DFT results

[HSE06 ΔSCF on r2SCAN geometries] amorphous InGaZnO₄ quenched at 3 K/ps, Ga atom (with a share of the trapped electrons; neighbours O at 1.89, 1.91 and 1.95 Å; nearest metal Ga at 2.57 Å; 1.49 Å from the defect) at an O vacancy (charge 0; the missing O was bonded to 1 In and 2 Ga; nearest metals Ga at 1.5 Å, Ga at 1.7 Å, In at 2.4 Å, In at 3.2 Å and Ga at 3.6 Å) (remark: not checked against measurements; a learned potential made the glass): core-level Ga 2p binding-energy shift (relative to its element's mean in the defect-free film) = 0.09 eV